Simulation summary

| compound | symmetry | system | functional | remark | result |
|---|---|---|---|---|---|
| Cu6InSn | P4/mmm | with the lattice vectors of Ag6InSn | DFT-PBE | doubtful | mean density of states in a window of roughly ±0.2 eV centred on EF 0.413 states/eV per atom |
| Cr2AlB2 | Cmmm | - | DFT-PBE | - | mean density of states in a window of roughly ±0.2 eV centred on EF 0.496 states/eV per atom |
| Sb | I41/amd | - | revTPSS | - | mean density of states in a window of roughly ±0.2 eV centred on EF 0.530 states/eV per atom; mean Fermi speed 13.77 10⁵ m/s |
| molybdenum mononitride (MoN) | P63/mmc | - | PW91 | - | mean density of states in a window of roughly ±0.2 eV centred on EF 0.368 states/eV per atom |
| CuMg4P3 | P-6m2 | at p = 1 GPa | DFT-PBEsol | - | mean density of states in a window of roughly ±0.2 eV centred on EF 0.311 states/eV per atom |
| SnGe | P3m1 | - | DFT-PBE | - | mean density of states in a window of roughly ±0.2 eV centred on EF 0.131 states/eV per atom |
| Al3NiN | Pm-3m | on the lattice of Fe3NiN | DFT-PBEsol | doubtful | mean density of states in a window of roughly ±0.2 eV centred on EF 0.236 states/eV per atom |
| TaSi4C5 | P3m1 | +1.5% biaxial strain parallel to (0001) | DFT-r2SCAN | - | mean density of states in a window of roughly ±0.2 eV centred on EF 0.234 states/eV per atom; strain energy per atom 8.068 meV per atom; average in-plane stress (tensile positive) 7.673 GPa |
| TiNb3Li4 | Im-3m | - | DFT-PBEsol | - | mean density of states in a window of roughly ±0.2 eV centred on EF 0.534 states/eV per atom |
| HfNb2N3 | P-3m1 | - | DFT-PBE | - | mean density of states in a window of roughly ±0.2 eV centred on EF 0.429 states/eV per atom |
| SrCaRu2O6 | I-42m | -1.5% uniaxial deformation along [110] | DFT-PBEsol | - | mean density of states in a window of roughly ±0.2 eV centred on EF 0.582 states/eV per atom; spin polarization near the Fermi level -19.63 %; maximum site-projected spin moment 0.827 Bohr magnetons; strain energy per atom 2.093 meV per atom; uniaxial stress σ (positive in tension) -3.995 GPa |
| Sr2AlMnO5F | Pmmm | - | DFT-r2SCAN | not the ground state; doubtful | mean density of states in a window of roughly ±0.2 eV centred on EF 0.053 states/eV per atom; spin polarization near the Fermi level -11.66 % |
| HfMoS5 | I4mm | at 3 GPa | DFT (LDA) | - | mean density of states in a window of roughly ±0.2 eV centred on EF 0.527 states/eV per atom |
| TaCu | P4/nmm | - | DFT-PBE | - | mean density of states in a window of roughly ±0.2 eV centred on EF 0.939 states/eV per atom; mean Fermi speed 3.192 10⁵ m/s; total energy with respect to the CuPt structure type -120.8 meV per atom |
| InCuSn | I4/mmm | with the lattice vectors of AgCuSn | PBEsol+D3(BJ) | - | mean density of states in a window of roughly ±0.2 eV centred on EF 0.314 states/eV per atom |
| LuTiGe | P4/nmm | - | revPBE | - | mean density of states in a window of roughly ±0.2 eV centred on EF 0.833 states/eV per atom |